Calculated properties

compound, space group, system, theory, remark, result
MnCoRhGe, F-43m, transition: Curie, "PBE force theorem, Monte Carlo", -, magnetic ordering temperature TC (force theorem) 932 K
PrTaO4, P2/c, -, HSE06 hybrid DFT, 4f levels left out, calculated energy gap 5.7 eV
UTa2N2, R-3m, -, r2SCAN meta-GGA, -, formation energy from the elements -1.2 eV atom⁻¹
TlAgCuF5, C2/c, -, a study of an altermagnet's splitting in HSE06 (with r2SCAN's k-mesh correction), -, average altermagnetic splitting ⟨ΔE⟩ from HSE06 0.063 eV
CsNa5As2, P-3m1, -, r2SCAN+rVV10, -, formation energy from the elements -0.5 eV atom⁻¹
VCoP, Pnma, -, r2SCAN meta-GGA, -, K0 214 GPa
CaAlN, P4/nmm, -, r2SCAN meta-GGA, -, K0 88 GPa
LiFe2WO6, Fdd2, -, r2SCAN+U, -, maximum atomic magnetic moment μ_max 3.94 μB; magnetic energy difference ΔE = E_other − EFM (lowest-energy other order) -14.3 meV per magnetic atom
Zr2Cu3Al, P63/mmc, -, r2SCAN meta-GGA, -, net magnetization 0.4 Bohr magnetons per atom
K2WAs2, Ibam, -, r2SCAN meta-GGA, -, formation energy from the elements -0.4 eV atom⁻¹
CsIO4, Pnma, -, diffusion Monte Carlo on cohesion (with LDA's fixed nodes), -, DMC atomization energy per atom 2.87 eV atom⁻¹
TlBa2TaO6, I4/m, -, r2SCAN meta-GGA, -, net magnetization 0.0 Bohr magnetons per atom
WNiBe, Pnma, -, r2SCAN meta-GGA, -, formation energy from the elements -0.2 eV atom⁻¹
Rb2LiInI6, R-3, -, r2SCAN+rVV10, -, theoretical density 4.47 g/cc; energy relative to competing phases 37 meV per atom; atomization energy per atom 2.64 eV atom⁻¹
HfOs3, Pm-3m, -, DFT (PBE), -, net magnetization 0.0 Bohr magnetons per atom
Ag3Co4O8, R-3m, -, r2SCAN meta-GGA, -, theoretical density 7.24 g/cc; energy relative to competing phases 53 meV per atom; atomization energy per atom 4.32 eV atom⁻¹; D(EF) 0.16 per eV per atom
YThMn4, F-43m, -, r2SCAN meta-GGA, -, formation energy from the elements 0.0 eV atom⁻¹
V2Pt3, Cmmm, -, r2SCAN+D4, -, maximum atomic magnetic moment μ_max 1.48 μB; saturation magnetic polarisation Js 0.29 T; magnitude of the spin polarization at the Fermi level 27 %
ErAgP2Se6, P-31c, -, GW (G₀W₀@r2SCAN), 4f levels left out, calculated energy gap 2.8 eV
La2CoRuO6, R-3, -, r2SCAN+U, -, theoretical density 7.17 g/cc; energy relative to competing phases 11 meV per atom
V2Ni3Si, P63/mmc, -, r2SCAN meta-GGA, -, mean atomic volume 12 Å^3/atom
CuSi2O5, Imm2, -, r2SCAN+D4, -, calculated minimum direct band gap 2.09 eV
Y2AuIn, P4/mmm, -, DFT (PBE), -, K0 69 GPa
Cs2TlCoF6, Fm-3m, -, r2SCAN+U, -, mean atomic volume 19 Å^3/atom
Hf5Zr4C, P-3m1, no spin, r2SCAN meta-GGA, -, mean atomic volume 21 Å^3/atom
CsBiTa2O7, Amm2, -, DD-r2SCANH with spin-orbit coupling, -, DD-r2SCANH minimum direct gap minus fundamental gap 0.17 eV
CaPt2P2, I4/mmm, -, r2SCAN+rVV10, -, net magnetization 0.0 Bohr magnetons per atom
LaAu2Ge2, I4/mmm, -, DFT (PBE), -, net magnetization 0.0 Bohr magnetons per atom
TiOF, Pca21, -, r2SCAN+U, the magnetic order is undecided, net magnetization 0.3 Bohr magnetons per atom
NaLaSb2, P-62m, -, r2SCAN+rVV10, -, calculated energy gap 0.0 eV
Cs3Ca3H2Br7, P4/mmm, -, G₀W₀@r2SCAN, -, offset of the lowest direct bandgap above the fundamental bandgap in one-shot GW before excitonic corrections 0.00 eV
RaLuCuSe3, C2/m, -, r2SCAN meta-GGA, -, net magnetization 0.0 Bohr magnetons per atom